First-principles data

compound, case, method, remark, nuclear quadrupole coupling constant C_Q of ⁶⁷Zn [MHz], EFG asymmetry parameter η
low-density a-InGaZnO4 (ρ = 5.53 g/cm³), "Zn atom (bonded to 5 O at 1.88 to 2.47 Å), defect-free, melt-quenched sample 3", DFT (r2SCAN), such values missed their lab check; a learned potential made the glass, 21.3, 0.63